DFT results

Gallium-site nickel (Ni_Ga) in β-gallium oxide (octahedrally coordinated Ga site, q = +1) was studied in PBEsol, where its distance from Ni to O (the nearest O) equals 1.88 Å, its stretching force constant between Ni and O (the nearest O) equals 8.2 eV/Å², its distance from Ni to O (the 2nd to 4th nearest O) equals 1.90 Å, its stretching force constant between Ni and O (the 2nd to 4th nearest O) equals 7.0 eV/Å², its distance from Ni to O (the 5th to 6th nearest O) equals 1.94 Å and its stretching force constant between Ni and O (the 5th to 6th nearest O) equals 5.0 eV/Å².